{"formula": "zinc-blende gallium monoarsenide", "case": "(O_{As}–Hᵢ) defect complex, charge state 0, C_3v symmetry", "xc": "HSE06 at r²SCAN's lattice", "remark": "the cell may be too small", "H-Ga bond distance at the defect in the 64-site cell with one k-point [Å]": 1.539, "average O–Ga bond length (3 bonds of the defect O, 64-site supercell, single k-point) [Å]": 1.992}